Simulation summary

CoNi$_{2}$Ga (space group P4/mmm) (-2% isotropic strain within the (001) plane) was studied in HSE06 hybrid DFT, where its density of states within about 0.2 eV of the Fermi energy equals 0.345 states/eV per atom, its spin polarisation near the Fermi level equals -23.06 %, its maximum local spin moment equals 2.031 μ_B, its strain energy equals 5.256 meV atom⁻¹ and its mean in-plane stress σ$_{∥}$ (positive = tensile) equals -3.485 GPa.